Simulation summary

Calculations on ZnMg2As2 (P3m1, #156) (pair: Mg Zn) with a learned potential yield a lowest two-atom swap energy from a machine-learned potential (MLIP-relaxed cells, no DFT relaxation) of 0.09 eV and a MLIP energy of the most stable alternative ordering relative to the crystal (smallest cells, or any cell if clearly below the crystal, relaxed with the MLIP but not DFT) of 92 meV atom⁻¹. Calculations on AlGeSe (R-3m, #166) (pair: Al Ge) with a learned potential yield a lowest two-atom swap energy from a machine-learned potential (MLIP-relaxed cells, no DFT relaxation) of 2.31 eV and a MLIP energy of the most stable alternative ordering relative to the crystal (smallest cells, or any cell if clearly below the crystal, relaxed with the MLIP but not DFT) of 350 meV atom⁻¹. With a learned potential, we obtain for IrNiMg (Imma, #74) (pair: Ir Ni) a lowest two-atom swap energy from a machine-learned potential (MLIP-relaxed cells, no DFT relaxation) of 0.08 eV and a MLIP energy of the most stable alternative ordering relative to the crystal (smallest cells, or any cell if clearly below the crystal, relaxed with the MLIP but not DFT) of -17 meV atom⁻¹. With a learned potential, we obtain for Al2Zn3Ba (Cmcm, #63) (pair: Al Zn) a lowest two-atom swap energy from a machine-learned potential (MLIP-relaxed cells, no DFT relaxation) of 0.09 eV and a MLIP energy of the most stable alternative ordering relative to the crystal (smallest cells, or any cell if clearly below the crystal, relaxed with the MLIP but not DFT) of 6 meV atom⁻¹. With a learned potential, we obtain for TiTa4W3 (Pmmm) (pair: Ti W) a lowest two-atom swap energy from a machine-learned potential (MLIP-relaxed cells, no DFT relaxation) of -0.07 eV and a MLIP energy of the most stable alternative ordering relative to the crystal (smallest cells, or any cell if clearly below the crystal, relaxed with the MLIP but not DFT) of -9 meV atom⁻¹. With a learned potential, we obtain for GaCdAgTe3 (I-42d, #122) (pair: Ag Cd) a lowest two-atom swap energy from a machine-learned potential (MLIP-relaxed cells, no DFT relaxation) of 0.23 eV and a MLIP energy of the most stable alternative ordering relative to the crystal (smallest cells, or any cell if clearly below the crystal, relaxed with the MLIP but not DFT) of 11 meV atom⁻¹.